1. In3AlAs4 (P-43m), Sr on Al's site, an ordered alloy: DD-RSH-CAM nearest-neighbor Sr-As distance (charge state 0) 2.91 Å, Δr(Sr) from the lattice site, q = 0 0.62 Å, nearest-neighbor Sr-As distance (charge state -1) 2.90 Å, Δr(Sr) from the lattice site, q = -1 0.43 Å